compound; space group; case; method; remark; square-wire resistivity at 295 K (5 nm wide) [μΩ cm]; square-wire resistivity at 295 K (10 nm wide) [μΩ cm]; square-wire resistivity at 295 K (20 nm wide) [μΩ cm]; square-wire resistivity at 295 K (50 nm wide) [μΩ cm]
D019 Al3Y; P63/mmc; averaged over orientations, single crystal with fully diffuse surfaces; PBEsol + a Boltzmann size-effect model; "not checked against measurements; its bulk resistivity comes from a calculation that missed its lab check"; 58.5; 38.9; 29.0; 23.2